diamond cubic silicon (Fd$\bar{3}$m), B substitutional neighboring a Si self-interstitial, charge 0, spin 1/2, about Cs symmetry, nucleus: Si with 4 Si at 2.32 to 2.38 Å, 4.58 Å from the atom with the most spin by PBEsol on HSE06 geometries (remark: this charge is never the stable one) → N↑ − N↓ in the atom's Voronoi cell 0.034 electrons